Simulation summary

At the r2SCAN level, LaIrAl4 [Pmma] shows an average QTAIM charge of La of 1.29 e, an average QTAIM charge of Ir of -5.16 e and an average QTAIM charge of Al of 0.97 e.
According to r2SCAN, Pd6Ge2Si [P-62m] has an average QTAIM charge of Pd of -0.28 e, an average QTAIM charge of Ge of 0.41 e and an average QTAIM charge of Si of 0.87 e.
At the r2SCAN level, V4AuSiC2 [P-6m2] shows an average QTAIM charge of V of 1.30 e, an average QTAIM charge of Au of -0.85 e, an average QTAIM charge of Si of -0.79 e and an average QTAIM charge of C of -1.78 e.
According to r2SCAN+rVV10, C5H5CoN5O3 [P-1] has an average QTAIM charge of Co of 1.39 e, an average QTAIM charge of C of 0.80 e, an average QTAIM charge of O of -1.26 e, an average QTAIM charge of N of -0.66 e and an average QTAIM charge of H of 0.35 e.